Computed values

With SevenNet-0 (machine-learned potential), we obtain for Ta5WCN5 in P3m1 a ΔHf of -0.71 eV/atom.
Calculations on HfVAl₂ in No. 139 with DFT-PBEsol yield a ΔHf of -0.25 eV/atom.
Calculations on ordered MoGe₀.₅Sn₀.₅ in No. 166 with DFT (r2SCAN) yield a ΔHf of 0.80 eV/atom.
With PET-OMat-S (machine-learned potential), we obtain for Hf2Ti2CN3 in P4mm a ΔHf of -1.60 eV/atom.
Calculations on LaIrIn3 in I4mm with hybrid DFT (HSE06) yield a ΔHf of -0.50 eV/atom.
Calculations on In₃SbAs₂ in No. 119 with PET-MAD-S 1.6 (machine-learned potential) yield a ΔHf of -0.32 eV/atom.
Calculations on BaCaLaNbO₆ in No. 82 with DFT-PBEsol yield a ΔHf of -3.04 eV/atom.
Calculations on ScInTe₃ in No. 11 with DFT-PBEsol yield a ΔHf of -0.73 eV/atom.
Calculations on Sr₂ZrAlO₆ in No. 225 with SCAN yield a ΔHf of -3.30 eV/atom.
With PET-MAD-S 1.6 (machine-learned potential), we obtain for BaZn₃In in No. 107 a ΔHf of -0.30 eV/atom.
Calculations on TiWB₂ in No. 38 with DFT-PBEsol yield a ΔHf of -0.85 eV/atom.
With SevenNet-l3i5 (machine-learned potential), we obtain for NaRhF6 in R-3 a ΔHf of -1.83 eV/atom.
Calculations on La3Zn2 in Immm with DFT-PBEsol yield a ΔHf of -0.16 eV/atom.
Calculations on KNa2Sb in Fm-3m with SevenNet-l3i5+D3(BJ) (machine-learned potential) yield a ΔHf of -0.50 eV/atom.
Calculations on Ga₄P₃N in No. 221 with RPA@r²SCAN yield a ΔHf of 0.20 eV/atom.
Calculations on ScRuCoIn in No. 216 with GAM yield a ΔHf of -0.16 eV/atom.
With DFT (LDA), we obtain for TiPtNiZn in No. 119 (remark: doubtful: it includes the strain energy of another functional's geometry) a ΔHf of -0.65 eV/atom.
Calculations on Hf₂Mn₃Fe in No. 166 with hybrid DFT (HSE06) (remark: doubtful) yield a ΔHf of 0.05 eV/atom.
Calculations on Te₄SbAs₃I₄ in No. 8 with DFT (LDA) (remark: doubtful: it includes the strain energy of another functional's geometry) yield a ΔHf of -0.30 eV/atom.
With r²SCAN+D3(BJ), we obtain for Te₃Se₅O₁₈ in No. 146 a ΔHf of -0.69 eV/atom.
Calculations on LaAg₂Au₂In in No. 44 with DFT-PBEsol yield a ΔHf of -0.42 eV/atom.
Calculations on PtNiGeSi in No. 31 with hybrid DFT (HSE06) yield a ΔHf of -0.56 eV/atom.
With DFT (r2SCAN), we obtain for Cs₂SnCl₄I₂ in No. 139 a ΔHf of -1.60 eV/atom.
Calculations on TaOI₂ in No. 12 with r²SCAN+D3(BJ) yield a ΔHf of -1.64 eV/atom.